Simulation summary

We ran GGA-PBEsol on the (001) surface of Fe2Pd5 [C2/c] (7.0 Å film) and found that its surface energy is 2.04 J/m².

We ran OFR2 on a MgZrRh(100) slab [Pnma] (11.1 Å thin film) (remark: doubtful: it includes the strain energy of another functional's geometry) and found that its surface energy is 1.85 J/m².

When a CaAuInGa(110) slab [Cmc2$_1$] (12.5 Å thin film) is calculated with r²SCAN, the surface energy is 0.94 J/m².

We ran PET-OMAD-S (machine-learned potential) on the (001) surface of TlTaSe3 [Pnma] (22.1 Å film) and found that its surface energy is 0.11 J/m².

When an Y$_6$GaSn$_2$(10$\bar{1}$0) slab [P$\bar{6}$2m] (14.2 Å thin film) is calculated with SevenNet-l3i5 (machine-learned potential), the surface energy is 0.73 J/m².

We ran HSE on an YTaN$_2$O(110) slab [Pmc2$_1$] (9.0 Å thin film) and found that its surface energy is 2.02 J/m².

When a MoNiCu(11$\bar{2}$0) slab [P$\bar{6}$m2] (8.2 Å thin film) is calculated with DFT-LDA (remark: doubtful: it includes the strain energy of another functional's geometry), the surface energy is 3.02 J/m².

We ran HSE12s on an Y$_5$HfN$_6$(010) slab [C2/m] (5.1 Å thin film) (remark: doubtful: it includes the strain energy of another functional's geometry) and found that its surface energy is 2.54 J/m².